Calculated properties

When interstitial S at the ⟨100⟩ edge dislocation in W (Im-3m) (Burgers vector ⟨100⟩, line along ⟨011⟩, glide plane (011), one defect per 8.9 Å of line) is calculated with DFT-PBEsol (remark: the same calculation in r2SCAN missed its lab check), the defect–dislocation binding energy, positive for attraction is 7.87 eV.